First-principles data

formula & space group & functional & result \\
\hline
Nb$_3$ReOs$_2$ & P-3m1, No. 164 & r2SCAN & calculated band gap 0.00 eV \\
LiLa$_2$O$_2$(PO$_4$) & P2/c, No. 13 & r2SCAN & formation energy from the elements -3.21 eV atom⁻¹ \\
CsTl$_7$ & R-3m, No. 166 & r2SCAN & current spin polarization P (majority minus minority) 0.0 %; minimum plasma frequency over all directions 0.93 eV; ω$_p$ (maximum over directions) 4.05 eV; ρλ figure of merit 27.4 10⁻¹⁶ Ω m²; best-axis resistivity scaling figure of merit ρ$_0$ × λ 19.0 10⁻¹⁶ Ω m²; (ρλ)_max (worst axis) 242.3 10⁻¹⁶ Ω m² \\
barium bromide (BaBr$_2$) & P-3m1, No. 164 & HSE06 & calculated minimum direct band gap 5.45 eV \\
LaTh$_2$NiSi & Amm2, No. 38 & r2SCAN & magnetic moment 0.00 μ_B/atom \\
trisodium hexahydroaluminate (Na$_3$AlH$_6$) & P2$_1$/c, No. 14 & r2SCAN+rVV10 & magnetic moment 0.00 μ_B/atom \\
SbO$_2$F & Cc, No. 9 & r2SCAN+D4 & formation energy from the elements -1.75 eV atom⁻¹ \\
PbBeSiO$_4$ & Cm, No. 8 & r2SCAN & r2SCAN electronic dielectric constant 3.56 \\
CaNbO$_2$F$_3$ & Cc, No. 9 & HSE06 & calculated band gap 5.20 eV \\
KMgHF2 & P4/mmm & r2SCAN+rVV10 & mass density 2.73 g/cm3; decomposition energy (negative if stable) 17 meV per atom; energy of cohesion 3.90 eV atom⁻¹ \\
YHSe & P-6m2 & a calculation of masses (PBEsol's bands fitted to HSE06's, without spin-orbit coupling) & HSE06 Fermi surface complexity factor for electrons 1.1; n-type DOS effective mass m$_d$* at the HSE06 level 0.28 m0; effective mass m* of electrons along the axis of smallest mass from the HSE06 hybrid functional 0.20 m0; HSE06 electron effective mass along the heaviest direction 0.55 m0; smallest HSE06 direct gap between the first and second conduction bands near the band edge 2.05 eV; assured Fermi surface complexity factor for electrons from HSE06 1.1 \\
HgP$_2$Br$_2$ & P2$_1$, No. 4 & r2SCAN+rVV10 & mass density 5.07 g/cm3; energy of cohesion 2.47 eV atom⁻¹ \\